DFT results

Compound, Space group, Theory, Remark, Excess enthalpy over a mechanical mixture of P2 HfZrCl8 and P2 HfZrBr8 [meV/atom]
HfZrBr2Cl6, P1, PBE+D3(BJ), -, 1.226
ordered Hf0.5Zr0.5Br2Cl2, "P2, #3", DFT-LDA, doubtful: it includes the strain energy of another functional's geometry, -6.846